Q: What does SevenNet-l3i5+D3(BJ) (machine-learned potential) give for ordered In0.75Al0.25As0.5Sb0.5 (R3m, no. 160)?
A: The Hill-averaged shear modulus GH is 16.40 GPa, the Young's modulus (Voigt–Reuss–Hill average) is 44.28 GPa, the C11 is 71.62 GPa, the C12 is 38.31 GPa, the C13 is 34.51 GPa and the C33 is 86.95 GPa.